First-principles data

At the r²SCAN+rVV10 with HSE06 band edges level, MgSc2S4 (110) (Fd-3m) on top of InP (110) (F-43m) shows an Ev(film) - Ev(substrate) of -0.653 eV and an Ec(film) - Ec(substrate) of 0.573 eV. At the r²SCAN+rVV10 with HSE06 band edges level, BaAgP (0001) (P63/mmc) on top of Sm2O2Te (101) (I4/mmm), coincidence cell 2 (remark: 4f levels left out) shows an Ev(film) - Ev(substrate) of 1.03 eV and an Ec(film) - Ec(substrate) of -0.259 eV. At the r²SCAN+rVV10 with HSE06 band edges level, YPtSb (110) (F-43m) on top of SiO2 (01-11) (P3221) shows an Ev(film) - Ev(substrate) of 4.96 eV and an Ec(film) - Ec(substrate) of -2.26 eV. According to r²SCAN+rVV10 with HSE06 band edges, AgGaS2 (101) (I-42d) on top of AlSb (110) (F-43m) has an Ev(film) - Ev(substrate) of -1.05 eV and an Ec(film) - Ec(substrate) of -0.330 eV. At the r²SCAN+rVV10 with HSE06 band edges level, BaGeO3 (001) (P212121) on top of GeSb2Te4 (0001) (R-3m) shows an Ev(film) - Ev(substrate) of -2.26 eV and an Ec(film) - Ec(substrate) of 3.01 eV. At the r²SCAN+rVV10 with HSE06 band edges level, Ba2SnO4 (001) (I4/mmm) on top of BaTiO3 (110) (P4mm), coincidence cell 3 shows an Ev(film) - Ev(substrate) of 1.08 eV and an Ec(film) - Ec(substrate) of 2.22 eV. According to r²SCAN+rVV10 with HSE06 band edges, CaMoO4 (001) (I41/a) on top of K2HgO2 (001) (I4/mmm) has an Ev(film) - Ev(substrate) of -1.63 eV and an Ec(film) - Ec(substrate) of -0.101 eV. At the r²SCAN+rVV10 with HSE06 band edges level, R-3 CaSnF6(01-12) on Pnma LaYO3(110) shows an Ev(film) - Ev(substrate) of -4.16 eV and an Ec(film) - Ec(substrate) of -2.55 eV. At the r²SCAN+rVV10 with HSE06 band edges level, Fm-3m CaTe(100) on Fd-3m Si(111) shows an Ev(film) - Ev(substrate) of -1.10 eV and an Ec(film) - Ec(substrate) of -0.189 eV. At the r²SCAN+rVV10 with HSE06 band edges level, CdZnTe2 (100) (P-4m2) [zincblende (110)] on top of NdRhO3 (100) (Pnma) (remark: 4f levels left out) shows an Ev(film) - Ev(substrate) of 0.430 eV and an Ec(film) - Ec(substrate) of -0.303 eV. According to r²SCAN+rVV10 with HSE06 band edges, P42/mnm GeO2(100) on Pnma GdAlO3(100) (remark: 4f levels left out) has an Ev(film) - Ev(substrate) of -0.178 eV and an Ec(film) - Ec(substrate) of -3.26 eV. According to r²SCAN+rVV10 with HSE06 band edges, PrScO3 (100) (Pnma) on top of Si (100) (Fd-3m), coincidence cell 2 (remark: 4f levels left out) has an Ev(film) - Ev(substrate) of -3.51 eV and an Ec(film) - Ec(substrate) of 1.44 eV. At the r²SCAN+rVV10 with HSE06 band edges level, P63cm YInO3(10-10) on F-43m ScNiSb(110) shows an Ev(film) - Ev(substrate) of -3.18 eV and an Ec(film) - Ec(substrate) of 0.0292 eV. At the r²SCAN+rVV10 with HSE06 band edges level, P63/m Ba4Ta2O9(0001) on P63/mmc K3Bi(0001) shows an Ev(film) - Ev(substrate) of -2.64 eV and an Ec(film) - Ec(substrate) of 2.79 eV. According to r²SCAN+rVV10 with HSE06 band edges, YScO3 (100) (Pnma) on top of Cu2GeSe3 (010) (Cc) has an Ev(film) - Ev(substrate) of -3.30 eV and an Ec(film) - Ec(substrate) of 2.52 eV. According to r²SCAN+rVV10 with HSE06 band edges, Bi2MoO6 (100) (Pca21) on top of SrBi2Ta2O9 (100) (Cmc21) has an Ev(film) - Ev(substrate) of 0.489 eV and an Ec(film) - Ec(substrate) of -0.201 eV.